Compound, System, Theory, Pull-back force on F at 7.07 fs [eV/Å], Pull-back force on F at 15.2 fs [eV/Å], Pull-back force on F at 23.36 fs [eV/Å], Pull-back force on F at 35.31 fs [eV/Å], Pull-back force on F at 49.54 fs [eV/Å]
"rearranged form of fluorinated wurtzite ZnO(10-10), with F", "recoil ejection of F from the surface, kick along the outward normal to the F atom, which has 2 F-Zn bonds to the surface and is outermost, 1.34 nm² cell at 0 K, one trajectory after a recoil of 6.042 eV", r²SCAN molecular dynamics, 2.91, 2.74, 2.02, 1.09, 0.54